Relaxed structures from a DFT study of (CH3)3CNH2 adsorbed on Ir(111) precovered with 7.8 NH per nm²

They can include metastable forms and reference structures, such as a clean host or a free molecule. Learned potentials proposed many of the starting structures, and made any amorphous part.

A slab (C4H19Ir96N9), relaxed in rev-vdW-DF2 with the first 64 atoms held:
128
Lattice="10.9144 0 0 -5.4572 9.4522 0 0 0 30" pbc="T T F"
Ir 1.364 0.788 6
Ir 4.093 0.788 6
Ir 6.822 0.788 6
Ir 9.55 0.788 6
Ir 0 3.151 6
Ir 2.729 3.151 6
Ir 5.457 3.151 6
Ir 8.186 3.151 6
Ir -1.364 5.514 6
Ir 1.364 5.514 6
Ir 4.093 5.514 6
Ir 6.822 5.514 6
Ir -2.729 7.877 6
Ir 0 7.877 6
Ir 2.729 7.877 6
Ir 5.457 7.877 6
Ir 0 0 8.228
Ir 2.729 0 8.228
Ir 5.457 0 8.228
Ir 8.186 0 8.228
Ir -1.364 2.363 8.228
Ir 1.364 2.363 8.228
Ir 4.093 2.363 8.228
Ir 6.822 2.363 8.228
Ir -2.729 4.726 8.228
Ir 0 4.726 8.228
Ir 2.729 4.726 8.228
Ir 5.457 4.726 8.228
Ir -4.093 7.089 8.228
Ir -1.364 7.089 8.228
Ir 1.364 7.089 8.228
Ir 4.093 7.089 8.228
Ir 0 1.575 10.456
Ir 2.729 1.575 10.456
Ir 5.457 1.575 10.456
Ir 8.186 1.575 10.456
Ir -1.364 3.938 10.456
Ir 1.364 3.938 10.456
Ir 4.093 3.938 10.456
Ir 6.822 3.938 10.456
Ir -2.729 6.301 10.456
Ir 0 6.301 10.456
Ir 2.729 6.301 10.456
Ir 5.457 6.301 10.456
Ir -4.093 8.665 10.456
Ir -1.364 8.665 10.456
Ir 1.364 8.665 10.456
Ir 4.093 8.665 10.456
Ir 1.364 0.788 12.684
Ir 4.093 0.788 12.684
Ir 6.822 0.788 12.684
Ir 9.55 0.788 12.684
Ir 0 3.151 12.684
Ir 2.729 3.151 12.684
Ir 5.457 3.151 12.684
Ir 8.186 3.151 12.684
Ir -1.364 5.514 12.684
Ir 1.364 5.514 12.684
Ir 4.093 5.514 12.684
Ir 6.822 5.514 12.684
Ir -2.729 7.877 12.684
Ir 0 7.877 12.684
Ir 2.729 7.877 12.684
Ir 5.457 7.877 12.684
Ir 2.739 0.012 14.908
Ir 5.455 0.01 14.901
Ir 10.908 0.002 14.903
Ir 4.096 2.348 14.92
Ir 9.547 2.343 14.905
Ir 1.366 2.369 14.885
Ir 6.822 2.381 14.914
Ir -2.723 4.719 14.922
Ir 0.017 4.736 14.914
Ir 2.732 4.724 14.942
Ir 5.449 4.731 14.917
Ir -4.087 7.079 14.926
Ir -1.369 7.083 14.871
Ir 1.373 7.082 14.91
Ir 4.104 7.077 14.872
Ir 2.739 9.449 14.876
Ir 8.194 1.544 17.145
Ir -1.351 3.883 17.082
Ir 0.033 6.326 17.126
Ir 2.717 6.32 17.126
Ir -1.358 8.639 17.107
Ir 1.389 8.648 17.088
Ir 4.089 8.642 17.108
Ir -4.095 8.683 17.063
Ir 4.077 3.947 17.187
Ir 6.92 3.953 17.227
Ir -2.665 6.317 17.194
Ir 5.436 6.334 17.219
Ir -0.075 1.516 17.301
Ir 2.75 1.52 17.294
Ir 5.441 1.47 17.254
Ir 1.332 4.002 17.272
N 6.894 0.68 18.443
N 5.499 3.135 18.377
N 6.866 5.57 18.443
N -1.274 7.128 18.446
N 1.344 0.651 18.472
N -0.092 3.184 18.459
N 2.73 3.184 18.452
N 4.017 7.134 18.454
H 5.481 3.156 19.403
H 1.341 0.631 19.497
H 6.889 0.659 19.467
H -0.109 3.174 19.501
H 2.746 3.205 19.478
H 6.887 5.571 19.47
H -1.285 7.118 19.471
H 4.011 7.14 19.48
H 9.578 0.893 20.048
H 8.308 3.07 19.997
C 9.458 0.849 21.143
C 8.18 3.013 21.09
H 7.222 2.513 21.307
H 8.562 0.25 21.369
N -0.329 2.986 21.43
H 8.116 4.04 21.491
H 10.325 0.316 21.571
C 9.334 2.251 21.748
H -0.378 3.94 21.804
H 0.466 2.535 21.895
C 9.111 2.157 23.265
H 8.182 1.613 23.498
H 9.037 3.161 23.713
H 9.944 1.624 23.75

A slab (C4H19Ir96N9), relaxed in rev-vdW-DF2 with the first 64 atoms held:
128
Lattice="10.9144 0 0 -5.4572 9.4522 0 0 0 30" pbc="T T F"
Ir 1.364 0.788 6
Ir 4.093 0.788 6
Ir 6.822 0.788 6
Ir 9.55 0.788 6
Ir 0 3.151 6
Ir 2.729 3.151 6
Ir 5.457 3.151 6
Ir 8.186 3.151 6
Ir -1.364 5.514 6
Ir 1.364 5.514 6
Ir 4.093 5.514 6
Ir 6.822 5.514 6
Ir -2.729 7.877 6
Ir 0 7.877 6
Ir 2.729 7.877 6
Ir 5.457 7.877 6
Ir 0 0 8.228
Ir 2.729 0 8.228
Ir 5.457 0 8.228
Ir 8.186 0 8.228
Ir -1.364 2.363 8.228
Ir 1.364 2.363 8.228
Ir 4.093 2.363 8.228
Ir 6.822 2.363 8.228
Ir -2.729 4.726 8.228
Ir 0 4.726 8.228
Ir 2.729 4.726 8.228
Ir 5.457 4.726 8.228
Ir -4.093 7.089 8.228
Ir -1.364 7.089 8.228
Ir 1.364 7.089 8.228
Ir 4.093 7.089 8.228
Ir 0 1.575 10.456
Ir 2.729 1.575 10.456
Ir 5.457 1.575 10.456
Ir 8.186 1.575 10.456
Ir -1.364 3.938 10.456
Ir 1.364 3.938 10.456
Ir 4.093 3.938 10.456
Ir 6.822 3.938 10.456
Ir -2.729 6.301 10.456
Ir 0 6.301 10.456
Ir 2.729 6.301 10.456
Ir 5.457 6.301 10.456
Ir -4.093 8.665 10.456
Ir -1.364 8.665 10.456
Ir 1.364 8.665 10.456
Ir 4.093 8.665 10.456
Ir 1.364 0.788 12.684
Ir 4.093 0.788 12.684
Ir 6.822 0.788 12.684
Ir 9.55 0.788 12.684
Ir 0 3.151 12.684
Ir 2.729 3.151 12.684
Ir 5.457 3.151 12.684
Ir 8.186 3.151 12.684
Ir -1.364 5.514 12.684
Ir 1.364 5.514 12.684
Ir 4.093 5.514 12.684
Ir 6.822 5.514 12.684
Ir -2.729 7.877 12.684
Ir 0 7.877 12.684
Ir 2.729 7.877 12.684
Ir 5.457 7.877 12.684
Ir 5.451 0.007 14.903
Ir 10.909 0.007 14.899
Ir 4.09 2.349 14.911
Ir 1.368 2.382 14.912
Ir 6.825 2.383 14.912
Ir 9.547 2.351 14.904
Ir -0.004 4.736 14.892
Ir 2.727 4.72 14.943
Ir 5.451 4.736 14.895
Ir 8.183 4.72 14.937
Ir -4.086 7.079 14.92
Ir -1.36 7.076 14.89
Ir 1.372 7.077 14.92
Ir 4.096 7.075 14.892
Ir -2.716 9.449 14.88
Ir 2.74 9.449 14.877
Ir 8.191 1.559 17.149
Ir -1.376 3.87 17.104
Ir 4.083 3.87 17.112
Ir -1.361 8.645 17.114
Ir -4.073 8.697 17.07
Ir 1.385 8.697 17.066
Ir 4.097 8.652 17.098
Ir 2.734 1.555 17.158
Ir -2.68 6.302 17.18
Ir 0.006 6.322 17.217
Ir 2.784 6.308 17.198
Ir 5.459 6.33 17.229
Ir -0.067 1.503 17.267
Ir 5.395 1.495 17.287
Ir 1.405 3.913 17.28
Ir 6.86 3.917 17.28
N 1.4 0.725 18.439
N 6.888 0.717 18.439
N -0.065 3.136 18.442
N 5.398 3.137 18.448
N 1.408 5.551 18.452
N 6.869 5.556 18.454
N -1.358 7.136 18.459
N 4.099 7.176 18.474
H 6.907 0.715 19.463
H 1.367 0.758 19.462
H -0.086 3.137 19.467
H 5.386 3.144 19.473
H 1.417 5.589 19.478
H 6.91 5.605 19.478
H -1.437 7.092 19.485
H 4.076 7.155 19.5
H -2.698 8.658 19.919
H 3.571 1.504 20.247
H -0.196 9.019 20.161
N -2.651 8.381 20.909
C 3.438 1.316 21.326
H -3.606 8.445 21.277
C -0.314 8.931 21.253
H -0.081 7.895 21.543
H 2.407 1.595 21.602
H 5.867 0.149 21.744
C -1.75 9.289 21.656
H 4.122 1.981 21.881
C -1.961 9.03 23.148
H -1.79 7.969 23.382
H -2.988 9.29 23.45
H 4.187 0.185 23.751

A slab (C4H19Ir96N9), relaxed in rev-vdW-DF2 with the first 64 atoms held:
128
Lattice="10.9144 0 0 -5.4572 9.4522 0 0 0 30" pbc="T T F"
Ir 1.364 0.788 6
Ir 4.093 0.788 6
Ir 6.822 0.788 6
Ir 9.55 0.788 6
Ir 0 3.151 6
Ir 2.729 3.151 6
Ir 5.457 3.151 6
Ir 8.186 3.151 6
Ir -1.364 5.514 6
Ir 1.364 5.514 6
Ir 4.093 5.514 6
Ir 6.822 5.514 6
Ir -2.729 7.877 6
Ir 0 7.877 6
Ir 2.729 7.877 6
Ir 5.457 7.877 6
Ir 0 0 8.228
Ir 2.729 0 8.228
Ir 5.457 0 8.228
Ir 8.186 0 8.228
Ir -1.364 2.363 8.228
Ir 1.364 2.363 8.228
Ir 4.093 2.363 8.228
Ir 6.822 2.363 8.228
Ir -2.729 4.726 8.228
Ir 0 4.726 8.228
Ir 2.729 4.726 8.228
Ir 5.457 4.726 8.228
Ir -4.093 7.089 8.228
Ir -1.364 7.089 8.228
Ir 1.364 7.089 8.228
Ir 4.093 7.089 8.228
Ir 0 1.575 10.456
Ir 2.729 1.575 10.456
Ir 5.457 1.575 10.456
Ir 8.186 1.575 10.456
Ir -1.364 3.938 10.456
Ir 1.364 3.938 10.456
Ir 4.093 3.938 10.456
Ir 6.822 3.938 10.456
Ir -2.729 6.301 10.456
Ir 0 6.301 10.456
Ir 2.729 6.301 10.456
Ir 5.457 6.301 10.456
Ir -4.093 8.665 10.456
Ir -1.364 8.665 10.456
Ir 1.364 8.665 10.456
Ir 4.093 8.665 10.456
Ir 1.364 0.788 12.684
Ir 4.093 0.788 12.684
Ir 6.822 0.788 12.684
Ir 9.55 0.788 12.684
Ir 0 3.151 12.684
Ir 2.729 3.151 12.684
Ir 5.457 3.151 12.684
Ir 8.186 3.151 12.684
Ir -1.364 5.514 12.684
Ir 1.364 5.514 12.684
Ir 4.093 5.514 12.684
Ir 6.822 5.514 12.684
Ir -2.729 7.877 12.684
Ir 0 7.877 12.684
Ir 2.729 7.877 12.684
Ir 5.457 7.877 12.684
Ir -0.004 0.006 14.896
Ir 5.452 0.008 14.9
Ir 9.547 2.35 14.911
Ir 1.369 2.383 14.912
Ir 4.09 2.35 14.91
Ir 6.825 2.383 14.912
Ir -0.004 4.737 14.894
Ir 2.728 4.722 14.94
Ir 5.452 4.737 14.894
Ir 8.182 4.722 14.939
Ir -4.085 7.077 14.922
Ir -1.361 7.075 14.892
Ir 1.372 7.076 14.921
Ir 4.096 7.075 14.892
Ir -2.717 9.449 14.878
Ir 2.74 9.449 14.877
Ir -1.372 3.869 17.113
Ir 4.081 3.872 17.109
Ir -4.075 8.7 17.065
Ir -1.361 8.652 17.099
Ir 1.385 8.697 17.064
Ir 4.097 8.656 17.097
Ir 2.735 1.556 17.157
Ir 8.191 1.556 17.154
Ir -2.672 6.308 17.198
Ir 0 6.329 17.224
Ir 2.783 6.309 17.198
Ir 5.456 6.331 17.224
Ir -0.06 1.506 17.275
Ir 5.394 1.498 17.281
Ir 1.401 3.912 17.276
Ir 6.862 3.917 17.273
N 1.415 0.715 18.443
N 6.874 0.71 18.443
N -0.059 3.139 18.442
N 5.398 3.139 18.443
N 1.405 5.55 18.449
N 6.862 5.553 18.449
N -1.357 7.175 18.474
N 4.099 7.18 18.474
H 1.41 0.711 19.466
H 6.869 0.692 19.467
H -0.077 3.126 19.485
H 5.385 3.142 19.468
H 1.416 5.576 19.475
H 6.878 5.584 19.476
H -1.375 7.154 19.5
H 4.083 7.16 19.5
H 9.588 0.897 20.02
H 8.327 3.083 20.022
C 9.479 0.839 21.115
C 8.219 3.014 21.116
H 8.578 0.247 21.343
H 7.259 2.522 21.343
N -0.285 2.962 21.416
H 10.345 0.289 21.525
H 8.173 4.037 21.529
C 9.377 2.232 21.744
H 0.519 2.48 21.83
H -0.31 3.897 21.836
C 9.178 2.117 23.263
H 8.249 1.578 23.503
H -0.899 1.571 23.726
H -1.794 3.115 23.726

A slab (C4H19Ir96N9), relaxed in rev-vdW-DF2 with the first 64 atoms held:
128
Lattice="10.9144 0 0 -5.4572 9.4522 0 0 0 30" pbc="T T F"
Ir 1.364 0.788 6
Ir 4.093 0.788 6
Ir 6.822 0.788 6
Ir 9.55 0.788 6
Ir 0 3.151 6
Ir 2.729 3.151 6
Ir 5.457 3.151 6
Ir 8.186 3.151 6
Ir -1.364 5.514 6
Ir 1.364 5.514 6
Ir 4.093 5.514 6
Ir 6.822 5.514 6
Ir -2.729 7.877 6
Ir 0 7.877 6
Ir 2.729 7.877 6
Ir 5.457 7.877 6
Ir 0 0 8.228
Ir 2.729 0 8.228
Ir 5.457 0 8.228
Ir 8.186 0 8.228
Ir -1.364 2.363 8.228
Ir 1.364 2.363 8.228
Ir 4.093 2.363 8.228
Ir 6.822 2.363 8.228
Ir -2.729 4.726 8.228
Ir 0 4.726 8.228
Ir 2.729 4.726 8.228
Ir 5.457 4.726 8.228
Ir -4.093 7.089 8.228
Ir -1.364 7.089 8.228
Ir 1.364 7.089 8.228
Ir 4.093 7.089 8.228
Ir 0 1.575 10.456
Ir 2.729 1.575 10.456
Ir 5.457 1.575 10.456
Ir 8.186 1.575 10.456
Ir -1.364 3.938 10.456
Ir 1.364 3.938 10.456
Ir 4.093 3.938 10.456
Ir 6.822 3.938 10.456
Ir -2.729 6.301 10.456
Ir 0 6.301 10.456
Ir 2.729 6.301 10.456
Ir 5.457 6.301 10.456
Ir -4.093 8.665 10.456
Ir -1.364 8.665 10.456
Ir 1.364 8.665 10.456
Ir 4.093 8.665 10.456
Ir 1.364 0.788 12.684
Ir 4.093 0.788 12.684
Ir 6.822 0.788 12.684
Ir 9.55 0.788 12.684
Ir 0 3.151 12.684
Ir 2.729 3.151 12.684
Ir 5.457 3.151 12.684
Ir 8.186 3.151 12.684
Ir -1.364 5.514 12.684
Ir 1.364 5.514 12.684
Ir 4.093 5.514 12.684
Ir 6.822 5.514 12.684
Ir -2.729 7.877 12.684
Ir 0 7.877 12.684
Ir 2.729 7.877 12.684
Ir 5.457 7.877 12.684
Ir -0.004 0.008 14.898
Ir 5.453 0.005 14.896
Ir 4.09 2.349 14.911
Ir 1.369 2.384 14.914
Ir 6.826 2.383 14.913
Ir 9.548 2.35 14.909
Ir -0.005 4.737 14.894
Ir 2.726 4.721 14.942
Ir 5.453 4.737 14.895
Ir 8.185 4.721 14.94
Ir -4.086 7.076 14.921
Ir -1.361 7.076 14.892
Ir 1.372 7.077 14.922
Ir 4.096 7.074 14.893
Ir -2.717 9.449 14.877
Ir 2.74 9.45 14.877
Ir -1.376 3.872 17.109
Ir 4.086 3.868 17.116
Ir -4.073 8.697 17.061
Ir -1.36 8.655 17.099
Ir 1.382 8.7 17.064
Ir 4.096 8.657 17.094
Ir 2.734 1.555 17.156
Ir 8.192 1.557 17.155
Ir -2.676 6.308 17.197
Ir -0.003 6.331 17.22
Ir 2.785 6.311 17.201
Ir 5.456 6.331 17.227
Ir -0.062 1.5 17.279
Ir 5.397 1.503 17.276
Ir 1.407 3.917 17.278
Ir 6.859 3.913 17.275
N 1.415 0.707 18.442
N 6.874 0.714 18.442
N -0.06 3.138 18.444
N 5.403 3.133 18.442
N 1.401 5.556 18.449
N 6.862 5.551 18.451
N -1.359 7.176 18.472
N 4.101 7.191 18.471
H 1.408 0.687 19.466
H 6.873 0.715 19.466
H -0.075 3.135 19.469
H 5.399 3.101 19.484
H 1.41 5.592 19.475
H 6.876 5.579 19.477
H -1.375 7.152 19.498
H 4.086 7.189 19.497
H 2.915 2.668 20.034
H 3.915 4.936 20.122
C 2.798 2.679 21.129
C 3.831 4.96 21.221
N 5.194 2.962 21.417
H 1.798 3.072 21.371
H 2.849 1.64 21.499
H 2.885 5.454 21.494
H 4.655 5.573 21.627
H 5.239 1.979 21.702
C 3.878 3.539 21.79
H 5.947 3.447 21.915
C 3.684 3.567 23.314
H 2.707 3.995 23.584
H 3.736 2.549 23.731
H 4.466 4.176 23.796

A slab (C4H19Ir96N9), relaxed in rev-vdW-DF2 with the first 64 atoms held:
128
Lattice="10.9144 0 0 -5.4572 9.4522 0 0 0 30" pbc="T T F"
Ir 1.364 0.788 6
Ir 4.093 0.788 6
Ir 6.822 0.788 6
Ir 9.55 0.788 6
Ir 0 3.151 6
Ir 2.729 3.151 6
Ir 5.457 3.151 6
Ir 8.186 3.151 6
Ir -1.364 5.514 6
Ir 1.364 5.514 6
Ir 4.093 5.514 6
Ir 6.822 5.514 6
Ir -2.729 7.877 6
Ir 0 7.877 6
Ir 2.729 7.877 6
Ir 5.457 7.877 6
Ir 0 0 8.228
Ir 2.729 0 8.228
Ir 5.457 0 8.228
Ir 8.186 0 8.228
Ir -1.364 2.363 8.228
Ir 1.364 2.363 8.228
Ir 4.093 2.363 8.228
Ir 6.822 2.363 8.228
Ir -2.729 4.726 8.228
Ir 0 4.726 8.228
Ir 2.729 4.726 8.228
Ir 5.457 4.726 8.228
Ir -4.093 7.089 8.228
Ir -1.364 7.089 8.228
Ir 1.364 7.089 8.228
Ir 4.093 7.089 8.228
Ir 0 1.575 10.456
Ir 2.729 1.575 10.456
Ir 5.457 1.575 10.456
Ir 8.186 1.575 10.456
Ir -1.364 3.938 10.456
Ir 1.364 3.938 10.456
Ir 4.093 3.938 10.456
Ir 6.822 3.938 10.456
Ir -2.729 6.301 10.456
Ir 0 6.301 10.456
Ir 2.729 6.301 10.456
Ir 5.457 6.301 10.456
Ir -4.093 8.665 10.456
Ir -1.364 8.665 10.456
Ir 1.364 8.665 10.456
Ir 4.093 8.665 10.456
Ir 1.364 0.788 12.684
Ir 4.093 0.788 12.684
Ir 6.822 0.788 12.684
Ir 9.55 0.788 12.684
Ir 0 3.151 12.684
Ir 2.729 3.151 12.684
Ir 5.457 3.151 12.684
Ir 8.186 3.151 12.684
Ir -1.364 5.514 12.684
Ir 1.364 5.514 12.684
Ir 4.093 5.514 12.684
Ir 6.822 5.514 12.684
Ir -2.729 7.877 12.684
Ir 0 7.877 12.684
Ir 2.729 7.877 12.684
Ir 5.457 7.877 12.684
Ir 2.729 0.01 14.88
Ir 8.196 0.006 14.919
Ir 1.379 2.373 14.877
Ir 4.098 2.355 14.937
Ir 6.812 2.366 14.912
Ir 9.554 2.351 14.93
Ir -2.731 4.729 14.906
Ir -0.005 4.716 14.914
Ir 2.727 4.714 14.907
Ir 5.47 4.716 14.855
Ir -1.349 7.095 14.924
Ir 1.363 7.099 14.899
Ir 4.1 7.092 14.931
Ir 6.817 7.075 14.907
Ir -5.45 9.449 14.93
Ir -0.014 9.441 14.886
Ir 0.024 1.55 17.091
Ir 4.133 3.961 17.091
Ir 2.75 6.33 17.085
Ir 5.432 6.291 17.129
Ir -4.126 8.647 17.106
Ir 1.394 8.632 17.122
Ir 8.241 1.524 17.21
Ir 2.7 1.622 17.216
Ir 5.47 1.584 17.203
Ir -1.351 3.902 17.189
Ir 1.39 3.91 17.223
Ir 6.781 3.958 17.228
Ir -2.781 6.312 17.192
Ir 0.071 6.383 17.233
Ir 4.143 8.627 17.17
Ir -1.353 8.646 17.265
N 6.854 0.701 18.426
N 4.077 0.839 18.441
N 8.199 3.126 18.429
N -1.34 5.523 18.37
N 1.478 5.54 18.429
N -2.829 7.893 18.435
N 1.283 2.317 18.492
N 5.375 4.766 18.474
H 10.401 0.268 19.389
H 6.767 0.768 19.449
H -1.353 5.511 19.397
N 4.192 9.014 19.428
H 8.776 0.1 19.477
H 4.073 0.863 19.468
H 1.338 2.339 19.518
H 8.215 3.132 19.456
H 5.37 4.752 19.501
H 1.462 5.534 19.455
H -2.794 7.855 19.459
H 3.505 6.394 19.815
H 5.963 7.041 19.84
H 2.285 7.475 20.525
C 3.303 7.071 20.658
C 5.747 7.631 20.744
C 4.331 8.197 20.675
H -4.43 8.448 20.812
H 3.341 6.512 21.606
H 5.855 6.996 21.638
H 8.513 0.084 21.842
H 10.246 0.517 21.872
C 4.079 9.127 21.872
H 4.196 8.58 22.821
